First-principles data

When a Ga atom (bonded to 5 O; to 4 O without the defect; 2.54 Å from the defect) (the higher in shift of 2 such) at interstitial H (charge -1; as a hydroxyl; nearest metals Ga at 2.4 Å, Zn at 2.4 Å, Ga at 2.5 Å, Ga at 2.5 Å and In at 2.8 Å) in amorphous oxide with a metal composition of In:Ga:Zn = 1:4:1 is calculated with DFT (r2SCAN) (remark: not checked against measurements; a learned potential made the glass; metals trap two of the electrons, and in HSE06 such forms are almost never as stable as charge +1; without the cell's charged background, about 0.2 eV higher per unit of positive charge; with the core hole its sign may differ), the initial-state Ga 1s binding energy relative to the average for gallium in the defect-free film is -0.12 eV and the Ga 1s binding energy shift in the initial-state approximation, relative to the same atom without the defect is 0.03 eV. When an O atom (bonded to 3 Ga; 3.63 Å from the defect) at an O vacancy (charge +2; the missing O was bonded to 2 Ga and 1 Zn; nearest metals Zn at 2.2 Å, Ga at 2.9 Å, Ga at 3.4 Å, Ga at 3.4 Å and Zn at 3.4 Å) in a-GaZnO (Ga:Zn = 2:1) is calculated with HSE06 on r2SCAN geometries (remark: such values missed their lab check; a learned potential made the glass; includes a lasting rearrangement of the glass), the ¹⁷O quadrupolar coupling constant C_Q is 6.15 MHz. When an F atom (bonded to N; one of 3 alike) of intact adsorbed NF3 on (001) facet of monoclinic-phase HfO2, fluorinated to 7.6 bridging F per nm² (coverage 0.95 per nm²) is calculated with PBEsol ΔSCF on r2SCAN+rVV10 geometries (remark: not checked against measurements; one of several forms of this termination; the surface is metastable, as it has a lower form; at best metastable, as a reacted form is lower; less sure, as electrons probably drifted into a level that the hole pulls down), the E_B(F 1s) − E_B(F 1s, F bonded to N in NF3 gas) is -0.62 eV. We ran DFT (r2SCAN) on Fe_Ga at the As-core Lomer edge dislocation in GaAs (F-43m, No. 216) (Burgers vector 1/2⟨110⟩, line along ⟨110⟩, glide plane (001), core structure: 5/7 ring, one defect per 16.0 Å of line) (remark: this method missed its lab check in Si; may be much too strong, as the cell's other dislocations add to the shear; includes the potential of a charged line, which depends on the cell; the crystal between the cell's cores is strongly sheared) and found that its E_b to the dislocation (E_b > 0 attractive), E_F − E_VBM = 0.24 eV is 0.53 eV and its E_b to the dislocation (E_b > 0 attractive), E_F − E_VBM = 0.37 eV is 0.66 eV. We ran PBEsol on HSE06 geometries on the model's only Hf atom bonded to eight O in the amorphous HfO2 in a stack of HfO2/SiO2/Si0.75Ge0.25(001) (channel strained to Si) (remark: atoms' shifts narrowly missed their lab check; one small model of the interface; the alloy is an ordered stand-in; the frozen core made Hf's shifts 21% too large in test molecules) and found that its hafnium 4f core-level binding-energy shift (initial state) from the average over the amorphous HfO2 interior is 0.33 eV. We ran DD-r2SCAN on a tantalum–zinc defect pair (Ta_Sn–Zn_Sn) in cassiterite (SnO2) (in its lowest form at each charge) (remark: not checked against measurements) and found that its minimum eigenvalue of the elastic dipole tensor P(q = -1), electron chemical potential at the VBM (positive for a defect that expands the host) is -2.6 eV, its elastic dipole P_mid (intermediate eigenvalue, positive for outward expansion of the crystal), charge -1, E_F = VBM is -1.4 eV and its largest principal value of the elastic dipole tensor in charge state -1 with the Fermi level at the VBM (positive for lattice expansion) is 2.2 eV. We ran ωB97M-V//r2SCAN+rVV10 on adsorbed SiH3(NiPr2) on an unsupported WS2 monolayer (coverage 0.72 per nm², intact) (remark: not checked against measurements) and found that its adsorption energy (negative if bound) is -0.66 eV. When a Ga atom (neighbours O at 1.84, 1.92, 1.96 and 2.21 Å; H at 1.58 Å; nearest metal Ga at 3.14 Å; 1.58 Å from the defect) at an O vacancy holding two H (charge 0; as two H on metals; the missing O was bonded to 2 In and 1 Ga; nearest metals Ga at 1.9 Å, Ga at 2.7 Å, In at 2.9 Å, Ga at 3.2 Å and In at 3.3 Å) in a-InGaO (In:Ga = 1:2) is calculated with DFT (r2SCAN) (remark: such values missed their lab check; a learned potential made the glass), the ⁷¹Ga quadrupole coupling constant (C_Q) is -25.4 MHz and the electric field gradient asymmetry parameter is 0.35.